Simulation summary

We ran GGA-PBEsol on a substitutional Cr impurity at the Sn site in A15 Ta3Sn (1 in 8) and found that its substitution energy E_sub is 0.51 eV.
We ran PET-MAD-S 1.6 (machine-learned potential) on a substitutional Pb impurity at the Ag site (next to 10 Ag and 2 Sn) in Ag5Sn in R32 (1 in 20) and found that its substitution energy E_sub is 0.51 eV.
We ran r²SCAN on a substitutional Cl impurity at the F site in CsSrF3 (cesium strontium trifluoride) in Pm-3m (1 in 21) and found that its substitution energy E_sub is 1.96 eV.
When a substitutional Y impurity at the Bi site in tetragonal zircon bismuth orthovanadate in I41/amd (1 in 6) is calculated with HSE (remark: doubtful: it includes the strain energy of another functional's geometry), the substitution energy E_sub is -7.05 eV.
When a substitutional Pb impurity at the Sb site in MgAgAs-type LuPtSb (1 in 8) is calculated with PET-OMat-S (machine-learned potential), the substitution energy E_sub is 1.02 eV.
When a substitutional Ge impurity at the Ga site (site 2 of 2) in ZnGa4Al5 in P-1 (1 in 20) is calculated with r²SCAN, the substitution energy E_sub is 0.49 eV.
When a substitutional Ti impurity at the Hf site in HfTaC2 in R-3m (1 in 7) is calculated with GGA-PBEsol, the substitution energy E_sub is 0.30 eV.
When a substitutional Pt impurity at the Ni site in NiAg2CuO4 in P2/m (1 in 4) is calculated with HSE (remark: doubtful), the substitution energy E_sub is 0.33 eV.